DFT (r2SCAN) run on NaSr2LaBe8N8 (space group P422) finished: calculated bandgap = 2.47 eV
hybrid DFT (HSE06) run on orthorhombic Li₃Mn₂N₂ (space group Pmma, orthorhombic) finished: calculated bandgap = 0.00 eV
r2SCANh run on trigonal Li₁₇Zr₉N₁₇ (space group P3m1, trigonal) finished: calculated bandgap = 1.63 eV
hybrid DFT (HSE06) run on W2TeSe3 (space group R3m) finished: calculated bandgap = 1.48 eV
DFT (r2SCAN) run on tetragonal Li₂MgO₂ (space group P4₂/nmc, tetragonal) finished: calculated bandgap = 4.91 eV
DFT (r2SCAN) run on Sr2Sc2O5 (space group Ima2) finished: calculated bandgap = 3.73 eV
hybrid DFT (HSE06) run on Sn3V4O16 (space group P-1) finished: calculated bandgap = 4.02 eV
hybrid DFT (HSE06) run on rhombohedral Ca₂AlTaO₆ (space group R3̄, rhombohedral) finished: calculated bandgap = 5.78 eV